First-principles data

Formula, Symmetry, Case, Theory, Remark, Result
La2AuCu, Pmc21, -, TM, -, density of electronic states g(E) within roughly 0.2 eV on either side of the Fermi level 0.751 states/eV per atom
CdCl3, "C2, monoclinic", -, GGA-PBEsol, doubtful, hole effective mass m_h* harmonically averaged over directions 3.771 m_0
C8H8OSe2, "P-1, triclinic", 1 GPa, DD-r²SCANH, -, theoretical energy band gap 3.37 eV
Br2Cr2OTe, "Pmmn, orthorhombic", 1 GPa, HISS, -, net magnetic moment μ 1.06 Bohr magnetons per atom
NiRuSi, "P4/nmm, tetragonal", using the PtNiSi cell parameters, AM05+SOC, -, density of electronic states g(E) within roughly 0.2 eV on either side of the Fermi level 1.140 states/eV per atom; maximum local spin moment 0.619 μB; maximum absolute site-resolved orbital moment m_orb 0.041 μB
aluminum niobate, "P2_12_12, orthorhombic", "+1% (100) biaxial strain, out-of-plane dimension fixed", optPBE-vdW, -, theoretical smallest valence-to-conduction band gap at the same k-point 2.556 eV
manganese disulfide, "P6_3mc, hexagonal", "spiral order, spins rotating in 90° steps", HSE, -, net magnetic moment μ 0.00 Bohr magnetons per atom
Ag4F2Se, "I4/mmm, tetragonal", -, SevenNet-l3i5+D3(BJ) (machine-learned potential), -, lowest optical phonon frequency at Γ (imaginary shown as negative) -66.34 cm-1
Co3Mn2Si, "P-3m1, trigonal", -, r²SCAN, -, E_f -0.40 eV per atom
Cu9NiPt2, "Cmmm, orthorhombic", -, WC, doubtful: it includes the strain energy of another functional's geometry, E_f -0.06 eV per atom
Mo4ScV, "C2/m, monoclinic", -, r²SCAN, -, average volume per atom 16.0 Å^3/atom
tin selenide, -, "isolated sheet, strained +3% along both in-plane axes", WC, -, total energy per atom referenced to zero strain 14.69 meV/atom; average in-plane stress (tensile positive) 1.602 N/m
BaCu2O2, "I4_1/amd, tetragonal", -1.5% isotropic strain within the (110) plane, LDA, -, total energy per atom referenced to zero strain 2.831 meV/atom; mean in-plane stress (negative in compression) -1.971 GPa
AsCsNa2Se4, "I-42m, tetragonal", -, HSE, -, E_f -0.85 eV per atom
K3Ag2AuAs2, C2/m, +1.2% biaxial strain in the (001) plane, r²SCAN, -, hole effective mass m_h* harmonically averaged over directions 0.539 m_0; total energy per atom referenced to zero strain 1.008 meV/atom; mean in-plane stress (negative in compression) 0.501 GPa
InLuS3, "Cmc2_1, orthorhombic", -, PET-OMAD-S+D3(BJ) (machine-learned potential), -, lowest optical phonon frequency at Γ (imaginary shown as negative) 32.14 cm-1
AlC2GeW4, "P-6m2, hexagonal", -, r²SCAN, -, bulk elastic modulus 226 GPa
Cu4LuYZr6, "I4mm, tetragonal", -, HSEsol, -, theoretical energy band gap 0.00 eV
HfNb3O8, R-3m, -, PBEsol+DMFT, -, long-time d-shell moment in the paramagnet (maximum over sites) 0.799 μB; highest instantaneous on-site magnetic moment of the d electrons 1.513 μB; quasi-particle mass in units of the bare band mass 2.510
MnS3Se3Sn2, "Cm, monoclinic", +1.5% isotropic strain within the (001) plane, rVV10, -, maximum local spin moment 3.013 μB; total energy per atom referenced to zero strain 2.479 meV/atom; mean in-plane stress (negative in compression) 1.069 GPa
copper metavanadate, "Amm2, orthorhombic", -, r²SCAN, -, theoretical energy band gap 1.14 eV
Pb3Si3N8, P-6, +1.6% biaxial strain in the (0001) plane, HSE, -, average volume per atom 14.1 Å^3/atom
Hf6NO, "R-3, rhombohedral", 3 GPa, r²SCAN, -, relative volume change -1.805 %
manganese diphosphide, "P6/mmm, hexagonal", -, PET-OMat-S (machine-learned potential), not the ground state, average volume per atom 13.8 Å^3/atom